When RuNb (space group No. 59) is calculated with DFT (PBEsol), the enthalpy of formation is 0.1 eV/atom.

We ran DFT (PBEsol) on orthorhombic perovskite magnesium titanate (space group No. 62) and found that its enthalpy of formation is -3.0 eV/atom. Measurements on MgTiO3 (R-3) find a formation enthalpy of -1576.2 kJ/mol.

When Ir2SmGe2 (space group No. 139) is calculated with DFT (PBEsol), the enthalpy of formation is -0.8 eV/atom.

We ran PBEsol+D3(BJ) on MgBa2SeO6 (space group No. 225) and found that its enthalpy of formation is -2.2 eV/atom.

We ran DFT-LDA on PdY2Te (space group No. 166) (remark: doubtful: it includes the strain energy of another functional's geometry) and found that its enthalpy of formation is -1.1 eV/atom.

When SnWS4 (space group No. 187) is calculated with rVV10, the enthalpy of formation is -0.4 eV/atom.

When Ga2Si2O7 (space group No. 12) is calculated with HSE06 hybrid DFT, the enthalpy of formation is -2.5 eV/atom.

We ran TM on Fe2Sr2OS2Br2 (space group No. 139) (remark: doubtful: it includes the strain energy of another functional's geometry) and found that its enthalpy of formation is -1.3 eV/atom.

When AlYBa2O5 (space group No. 74) is calculated with LAK (remark: doubtful: it includes the strain energy of another functional's geometry), the enthalpy of formation is -3.4 eV/atom.

We ran PET-OMat-S (machine-learned potential) on CSi11 (space group No. 115) and found that its enthalpy of formation is 0.1 eV/atom.

We ran r2SCAN meta-GGA on ZnRu3 (space group No. 47) and found that its enthalpy of formation is 0.1 eV/atom.

When SnZn4SiO8 (space group No. 82) is calculated with MACE-MPA-0 (machine-learned potential), the enthalpy of formation is -1.8 eV/atom.

When ordered Sn0.8Ge0.2Te (space group No. 79) is calculated with SOGGA11 (remark: doubtful: it includes the strain energy of another functional's geometry), the enthalpy of formation is -0.3 eV/atom.

We ran WC on Pt2Ta5V (space group No. 115) (remark: doubtful: it includes the strain energy of another functional's geometry) and found that its enthalpy of formation is -0.4 eV/atom.

When ThLi2GeSe2S2 (space group No. 10) is calculated with r2SCAN meta-GGA, the enthalpy of formation is -1.3 eV/atom.

We ran SCAN on SrNa2SbH (space group No. 123) and found that its enthalpy of formation is -0.7 eV/atom.

We ran r2SCAN meta-GGA on Ga2PtAgTi2 (space group No. 187) and found that its enthalpy of formation is -0.5 eV/atom.

When WAu2S4 (space group No. 121) is calculated with rVV10, the enthalpy of formation is -0.3 eV/atom.

When AlCsTe2 (space group No. 15) is calculated with GAM (remark: doubtful: it includes the strain energy of another functional's geometry), the enthalpy of formation is -0.5 eV/atom.

When Pd3Mg2Si (space group No. 166) is calculated with DFT (PBEsol), the enthalpy of formation is -0.7 eV/atom.

We ran DFT-LDA on Al5Ga2As4Sb3 (space group No. 160) and found that its enthalpy of formation is -0.3 eV/atom.

We ran r2SCAN+D3(BJ)-ATM on InGeO3 (space group P-31m) and found that its enthalpy of formation is -1.7 eV/atom.

We ran DFT (PBEsol) on PtHfSrBaO6 (space group No. 8) and found that its enthalpy of formation is -2.5 eV/atom.

When AlNiTa (space group No. 187) is calculated with DFT-LDA, the enthalpy of formation is -0.3 eV/atom.

We ran rMS-RPBEl on IrMoZrTi (space group No. 216) and found that its enthalpy of formation is -0.5 eV/atom.

When Ag2BrICl2 (space group No. 1) is calculated with HSE06+D3(BJ) (remark: doubtful: it includes the strain energy of another functional's geometry), the enthalpy of formation is -0.4 eV/atom.

We ran r2SCAN meta-GGA on BaSrBiF (space group P4/nmm) and found that its enthalpy of formation is -2.1 eV/atom.

When Al5RuTaTi (space group No. 123) is calculated with DFT (PBEsol), the enthalpy of formation is -0.3 eV/atom.

We ran r2SCAN meta-GGA on HfTiPt2W2 (space group Imm2) and found that its enthalpy of formation is -0.3 eV/atom.

When Ni2Ta5 (space group No. 139) is calculated with HSE06 hybrid DFT, the enthalpy of formation is -0.1 eV/atom.

We ran r2SCAN meta-GGA on Pt9CoMn2 (space group No. 164) (remark: not the ground state) and found that its enthalpy of formation is -0.4 eV/atom.

We ran DFT-LDA on Cu2SrSiTe4 (space group No. 23) (remark: doubtful: it includes the strain energy of another functional's geometry) and found that its enthalpy of formation is -0.3 eV/atom.